a mean-field microkinetic model on r2SCAN+rVV10//rev-vdW-DF2 (worse than guessing on published processes) run on thermal ALD of Ru on Ru(10-15) from RuO4, then H2, doses: 10 Pa for 2 s then 100 Pa for 10 s, with 5 s purges (remark: this model missed its lab check; every site acts as a step edge in the model) finished: minimum temperature of the ALD window, scanned from 50 to 400 °C = 250 °C, upper bound of the ALD temperature window, 50–400 °C scan = 400 °C
a mean-field microkinetic model on RPBE//rev-vdW-DF2 (worse than guessing on published processes) run on thermal Rh ALD on Rh(111) (Rh(hfac)(CO)2/purge/N2H4/purge), doses: 10 Pa for 2 s then 100 Pa for 10 s, with 5 s purges, hfac: hexafluoroacetylacetonate (remark: this model missed its lab check; the model has no sink for the precursor's carbon, so any that stays limits growth; near this end, the cycles swing, perhaps falsely, and their mean is taken) finished: minimum temperature of the ALD window, scanned from 50 to 400 °C = 325 °C
a mean-field microkinetic model on r2SCAN+rVV10//rev-vdW-DF2 (worse than guessing on published processes) run on thermal (plasma-free) ALD of Ir on Ir(111), Ir(acac)(CO)2 + H2O chemistry, doses: 10 Pa for 2 s then 100 Pa for 10 s, with 5 s purges, acac: acetylacetonate (remark: this model missed its lab check; the model has no sink for the precursor's carbon, so any that stays limits growth) finished: minimum temperature of the ALD window, scanned from 50 to 400 °C = 225 °C
a mean-field microkinetic model on rev-vdW-DF2 (worse than guessing on published processes) run on thermal atomic layer deposition of molybdenum on Mo(110) from Mo(η3-allyl)Cp(CO)2 with N2O as the co-reactant, doses: 10 Pa for 2 s then 100 Pa for 10 s, with 5 s purges (remark: this model missed its lab check; the precursor already loosens a ligand as it lands; the model has no sink for the precursor's carbon, so any that stays limits growth; saturation is unsure, as dense layers rebuild the surface; rests on which adsorbates are assumed to crowd each other; the precursor may go on decomposing, so the real window may end far lower; the film may be impure) finished: minimum temperature of the ALD window, scanned from 50 to 400 °C = 375 °C